Calculated properties

| Formula | Space group | Theory | Result |
|---|---|---|---|
| 2H-copper indium oxide | - | GW (G0W0 from PBE) | calculated minimum vertical band gap 1.651 eV |
| RbMnAlF6 | Imma | PBE+U | net magnetic moment μ 0.0 μB/atom |
| In₂BSb₂As | Imm2 | DFT (r2SCAN) | average volume per atom 27 Å^3/atom |
| Pb₆Co₂Li | P4/mbm | DFT-PBE | cell parameter a 6.862 angstrom; unit-cell edge length c 9.023 angstrom |